DFT-r2SCAN gives MnGeO4 (space group #109) a theoretical density of 5.73 g/cm³, an energy relative to competing phases of 6 meV/atom and an energy of cohesion of 4.98 eV/atom. r2SCAN+rVV10 predicts that NaBa2NCl2 (space group #164) has a theoretical density of 4.16 g/cm³, an energy relative to competing phases of 3 meV/atom and an energy of cohesion of 3.99 eV/atom. DFT-r2SCAN gives LiYO2 (space group #166) a modulus of rigidity of 38 GPa and a modulus of elasticity of 100 GPa. DFT-PBE gives K2TiS3 (space group #12) a calculated energy gap of 1.3 eV.